We ran rev-vdW-DF2 on an ordered monolayer of the carboxylic acid C12H22O2 (R-COOH → RCOO* + H*, R = undec-10-enyl, H* on a surface anion) on bare α-Al2O3(0001) (3.41 molecules per nm², 2 per cell) (remark: this kind of calculation missed its lab check; such changes were mostly too negative) and found that its change in work function on coating (the step in the vacuum level, with no band bending) is -0.63 eV.

We ran r²SCAN ΔSCF on r²SCAN+rVV10 geometries on a C atom (in C6H18HfN3; bonded to 3 H and N; 2.0 Å above the adsorbate-free surface's top heavy atom; one of 5 alike) of the adsorbed product of the step Hf(NMe2)4 → Hf(NMe2)3* + NMe2* on bare β-Ga2O3 (010) surface (coverage 0.73 per nm²) (remark: not checked against measurements; the surface is metastable, as it has a lower form; the product may have lower forms) and found that its core-level C 1s binding-energy shift (relative to C bonded to 3 H and N in gaseous Hf(NMe2)4, a mean over 8 such atoms) is 0.61 eV, its initial-state part of the C 1s shift (relative to C bonded to 3 H and N in gaseous Hf(NMe2)4, a mean over 8 such atoms) is 1.78 eV and its final-state (screening) part of the C 1s shift (relative to C bonded to 3 H and N in gaseous Hf(NMe2)4, a mean over 8 such atoms) is -1.17 eV.